The In_Hf-Ta_Hf associate in monoclinic hafnium oxide (No. 14) was studied in HSE (remark: the host may rearrange around In_Hf(+1)), where its association energy (Fermi level at the host's own trapped hole's level, energy cost of separating the pair) equals -0.16 eV.